compound & symmetry & system & functional & result \\
\hline
weberite-type Ag$_{2}$NiGaF$_{7}$(110) slab & - & top layer a half-occupied layer of F, then F and F & r2SCAN+U & mean surface excess energy per unit area 0.66 J/m²; E$_{SS}$ − E$_{V}$ (filled surface states) 0.43 eV; mean tensile surface stress averaged over in-plane directions 0.9 N/m \\
HfMo2 & Fd-3m & (111) surface, ending in half a plane of Hf over Mo and, on the other side, ending in half a plane of Hf over 3 Mo & r²SCAN & mean surface excess energy per unit area 3.04 J/m²; mean tensile surface stress averaged over in-plane directions 2.0 N/m \\
CsPb(CO$_{3}$)F(10$\bar{1}$1) slab & #187 & top layer F, then Pb and, on the other side, top layer 2 O, then C & r²SCAN & mean surface excess energy per unit area 0.27 J/m²; mean tensile surface stress averaged over in-plane directions 0.1 N/m \\
La$_{6}$Co$_{13}$Sn(103) slab & #140 & top layer Co, then Co, Co, Co, La, Co, 2 Co, La, LaCo, Sn, LaCo, La, 2 Co, Co, La, Co, Co, Co, Co, Co, La and 3 Co and, on the other side, top layer Co, then La and 3 Co & r²SCAN & mean surface excess energy per unit area 1.40 J/m²; mean tensile surface stress averaged over in-plane directions 1.1 N/m \\